Simulation summary

Compound  Symmetry  Case  Theory  Remark  Result  experiment
InGa3N3As  P3m1  [0001] axis strained by +2.4%, remaining dimensions unchanged  DFT-PBEsol  -  DOS near E_F (about ±0.2 eV) 0.114 states/eV per atom; ΔE vs. the undeformed cell 5.111 meV/atom; stress along the uniaxial loading direction (positive for tension) 5.114 GPa  -
TiWVC2  R3m  +3.6% biaxial strain in the (0001) plane, other dimensions held  LAK  -  DOS near E_F (about ±0.2 eV) 0.385 states/eV per atom  -
lutetium nickel borocarbide  I4/mmm  (110) in-plane biaxial strain of -1%  DFT-PBE  -  DOS near E_F (about ±0.2 eV) 0.482 states/eV per atom; ΔE vs. the undeformed cell 2.627 meV/atom; ⟨σ_∥⟩ (tension positive) -4.039 GPa  -
intermetallic MoAg  P4/mmm  (001) in-plane biaxial strain of -1.2%  DFT (LDA)  -  DOS near E_F (about ±0.2 eV) 0.620 states/eV per atom; average electron speed at the Fermi level 6.193 10⁵ m/s; ⟨σ_∥⟩ (tension positive) -5.423 GPa  -
intermetallic Ru3Co  Pmm2  -  revTPSS  -  DOS near E_F (about ±0.2 eV) 0.983 states/eV per atom; average electron speed at the Fermi level 3.969 10⁵ m/s; spin polarisation in the vicinity of the Fermi level -2.25 %; largest local spin magnetic moment μ_spin 0.731 Bohr magnetons  -
BaCuP (barium copper phosphide)  P63/mmc  uniaxial strain ε = +1% along [0001]  DFT-r2SCAN  -  DOS near E_F (about ±0.2 eV) 0.187 states/eV per atom  -
AuO2F6  P-1  at 3 GPa  vdW-DF-C09  doubtful: the average over energy may be far from the value at the Fermi level itself, and can even change the other way  DOS near E_F (about ±0.2 eV) 0.826 states/eV per atom  -
TiOsP (titanium osmium phosphide)  P-62m  (10-10) in-plane biaxial strain of -3%  DFT-PBEsol  doubtful: the average over energy may be far from the value at the Fermi level itself, and can even change the other way  DOS near E_F (about ±0.2 eV) 0.701 states/eV per atom  -
ZrTaSi2 (zirconium tantalum silicide)  Pmc21  -  DFT-PBE  -  DOS near E_F (about ±0.2 eV) 0.415 states/eV per atom  -
intermetallic PdCuAuSn  Pmm2  -  DFT-PBE  -  DOS near E_F (about ±0.2 eV) 0.372 states/eV per atom  -
Ni2AlAs (nickel aluminum arsenide)  Pmc21  +3% biaxial (100) strain at constant perpendicular cell length  DFT-PBEsol  -  DOS near E_F (about ±0.2 eV) 0.391 states/eV per atom; ΔE vs. the undeformed cell 20.50 meV/atom; ⟨σ_∥⟩ (tension positive) 8.005 GPa  -
Hf2Ge (hafnium germanide)  I4/mcm  -  optB88-vdW  -  DOS near E_F (about ±0.2 eV) 0.398 states/eV per atom  -
intermetallic CoAgAl  P3m1  -  SCAN  -  DOS near E_F (about ±0.2 eV) 0.449 states/eV per atom; average electron speed at the Fermi level 4.755 10⁵ m/s; spin polarisation in the vicinity of the Fermi level -15.27 %; largest local spin magnetic moment μ_spin 1.610 Bohr magnetons  -
intermetallic PtPdSn2  P-3m1  -  DFT-r2SCAN  -  DOS near E_F (about ±0.2 eV) 0.408 states/eV per atom; average electron speed at the Fermi level 9.067 10⁵ m/s  -
CaAgO2 (calcium silver oxide)  Cmme  -  DFT-PBEsol  -  DOS near E_F (about ±0.2 eV) 0.186 states/eV per atom  -
Zr  Fm-3m  -  DFT-PBE  -  DOS near E_F (about ±0.2 eV) 1.513 states/eV per atom; average electron speed at the Fermi level 4.801 10⁵ m/s; directionally averaged bare plasma frequency 6.559 eV; direction-averaged ρλ 5.907 10⁻¹⁶ Ω m²  -
SrCu2As2  P-3m1  -1.2% biaxial strain in the (0001) plane  DFT-r2SCAN  -  DOS near E_F (about ±0.2 eV) 0.594 states/eV per atom; ΔE vs. the undeformed cell 1.744 meV/atom; ⟨σ_∥⟩ (tension positive) -1.194 GPa  -
Cu3GaN (copper gallium nitride)  Pm-3m  at a pressure of 7.5 GPa  DFT-PBE  -  DOS near E_F (about ±0.2 eV) 0.372 states/eV per atom  -
FeCoB2 (iron cobalt boride)  Pmc21  -  DFT-r2SCAN  -  DOS near E_F (about ±0.2 eV) 0.348 states/eV per atom; spin polarisation in the vicinity of the Fermi level -47.46 %; largest local spin magnetic moment μ_spin 1.473 Bohr magnetons  -
intermetallic CoRu  Cmmm  at a pressure of 6 GPa  vdW-DF-cx  -  DOS near E_F (about ±0.2 eV) 1.619 states/eV per atom; average electron speed at the Fermi level 3.261 10⁵ m/s; spin polarisation in the vicinity of the Fermi level -20.62 %; largest local spin magnetic moment μ_spin 1.475 Bohr magnetons  -
Hg2BiCl  R3m  -  DFT-PBE  -  DOS near E_F (about ±0.2 eV) 0.202 states/eV per atom  -
HfMoN2 (hafnium molybdenum nitride)  P-6m2  (0001) in-plane biaxial strain of +1%  BLYP  -  DOS near E_F (about ±0.2 eV) 0.667 states/eV per atom  -
rock-salt carborundum  Fm-3m  -  WC  -  DOS near E_F (about ±0.2 eV) 0.160 states/eV per atom; average electron speed at the Fermi level 5.039 10⁵ m/s; arithmetic mean of the Voigt and Reuss shear moduli 211.9 GPa; E_Hill 493.1 GPa  SiC (α, P63mc): shear modulus 191 GPa (ceramic, extrapolated to zero porosity), Young's modulus 414 GPa (ceramic)
NaNdZr2O6 (sodium neodymium zirconium oxide)  Fm-3m  at a pressure of 10 GPa  DFT-PBE  -  DOS near E_F (about ±0.2 eV) 0.827 states/eV per atom; spin polarisation in the vicinity of the Fermi level 91.43 %; largest local spin magnetic moment μ_spin 2.960 Bohr magnetons  -
LaBiFe2O6  R32  -  DFT-r2SCAN  -  DOS near E_F (about ±0.2 eV) 0.337 states/eV per atom; spin polarisation in the vicinity of the Fermi level -35.07 %; largest local spin magnetic moment μ_spin 3.745 Bohr magnetons  -
intermetallic PtAgCu3  R3m  -  DFT (LDA)  -  DOS near E_F (about ±0.2 eV) 0.316 states/eV per atom  -
AgAlOSe  Pmm2  at a pressure of 1.5 GPa  PBE+D3(BJ)  doubtful  DOS near E_F (about ±0.2 eV) 0.282 states/eV per atom  -
InNaO  P4/mmm  +1.2% biaxial strain in the (001) plane  WC  -  DOS near E_F (about ±0.2 eV) 0.224 states/eV per atom; average electron speed at the Fermi level 5.418 10⁵ m/s  -
Hf2RuNiSi2 (hafnium ruthenium nickel silicide)  R-3m  at a pressure of 1.5 GPa  DFT-PBEsol  -  DOS near E_F (about ±0.2 eV) 0.275 states/eV per atom  -
VSnS2Se2  P3m1  -  DFT-PBE  -  DOS near E_F (about ±0.2 eV) 0.397 states/eV per atom; spin polarisation in the vicinity of the Fermi level 74.40 %; largest local spin magnetic moment μ_spin 1.526 Bohr magnetons  -
ZnSnPSb  Pmm2  -  DFT-PBEsol  doubtful  DOS near E_F (about ±0.2 eV) 0.082 states/eV per atom  -
intermetallic LaCu2  P6/mmm  (11-20) in-plane biaxial strain of -1%  PBE+D3  -  DOS near E_F (about ±0.2 eV) 0.585 states/eV per atom; average electron speed at the Fermi level 5.510 10⁵ m/s  -